Computed values

strontium-doped Hf₀.₅Zr₀.₅O₂, monoclinic P21/c polymorph, 3.12% cation-site substitution, 1.56% of O sites vacant as compensation (in-plane cell vectors of the polar phase's (001) plane scaled by +1% biaxial strain, own orientation of lowest energy, one special quasi-random Zr₁₆Hf₁₅SrO₆₃ cell) was studied in DFT (LDA) (remark: not checked against measurements), where its ΔE relative to the polar Pca2_1 film equals -31.1 meV per formula unit.